{"compound": "double perovskite La2ZnPtO6", "system": "zirconium on the lanthanum site, optimal growth conditions for forming the defect", "method": "r2SCAN with HSE06 band edges", "formation energy in the +1 charge state with the Fermi level at the valence band maximum [eV]": 0.16, "formation energy in the 0 charge state with the Fermi level at the valence band maximum [eV]": 2.70, "formation energy in the -1 charge state with the Fermi level at the valence band maximum [eV]": 5.25}
{"compound": "Ba3As2P4O16", "space_group": "#15", "system": "arsenic interstitial, optimal growth conditions for forming the defect", "method": "r2SCAN with HSE06 band edges", "remark": "further charges may be stable", "formation energy in the -3 charge state with the Fermi level at the valence band maximum [eV]": 14.19}
{"compound": "NaGaH3BP2O10", "space_group": "#15", "system": "(10-1) surface, top layer a half-occupied layer of O, then P, HO, O, a half-occupied layer of O and O, from the bulk band edges", "method": "r2SCAN meta-GGA", "CBM depth below vacuum [eV]": 4.3}
{"compound": "β-gallia", "space_group": "#12", "system": "complex formed by nitrogen on the oxygen site and zinc on the gallium site", "method": "r2SCAN meta-GGA", "remark": "N_O–Zn_Ga(+6) is lower with its parts further apart; N_O–Zn_Ga(+6) may not be converged; the host may rearrange around N_O–Zn_Ga(+4)", "transition level (4+/6+) above E_v [eV]": -0.61}